{"compound": "hydroxylated monoclinic HfO2(001), with 7.6 bridging OH per nm², then modified (OH replaced by Br: 3.8 per nm²)", "system": "recoil ejection of HfBr from the surface, kick along the outward normal to the group HfBr as a whole with ligands that it shared with its neighbours, which has 5 Hf-O and 1 Br-Hf bonds to the surface and whose Hf lies 2.60 Å below the highest atom, 1.06 nm² cell at 0 K, one trajectory after a recoil of 11.91 eV, the departing fragment being the kicked atoms with any ligands that hung on them, less any that have broken away", "method": "r2SCAN molecular dynamics", "remark": "may be off, as the trajectory didn't conserve energy well", "restoring force on the departing fragment at 17.8 fs [eV/Å]": 5.77, "restoring force on the departing fragment at 37.3 fs [eV/Å]": 5.35, "restoring force on the departing fragment at 61.3 fs [eV/Å]": 4.38, "restoring force on the departing fragment at 91.3 fs [eV/Å]": 2.82, "restoring force on the departing fragment at 130.3 fs [eV/Å]": 2.10, "restoring force on the departing fragment at 187.3 fs [eV/Å]": 0.85}
{"compound": "monolayer of MoS2, then modified (added O: 5.7 per nm²)", "system": "recoil ejection of SO2 from the surface, kick along the outward normal to the group SO2 as a whole, which has 2 S-O and 1 S-Mo bonds to the surface and whose S lies 1.18 Å below the highest atom, 1.40 nm² cell at 0 K, one trajectory after a recoil of 3.316 eV, the departing fragment being the kicked atoms with any ligands that hung on them, less any that have broken away", "method": "r2SCAN molecular dynamics", "remark": "may be off, as the trajectory didn't conserve energy well", "restoring force on the departing fragment at 18.86 fs [eV/Å]": 4.78, "restoring force on the departing fragment at 51.03 fs [eV/Å]": -0.14, "restoring force on the departing fragment at 102.03 fs [eV/Å]": -0.67, "restoring force on the departing fragment at 153.03 fs [eV/Å]": 1.95}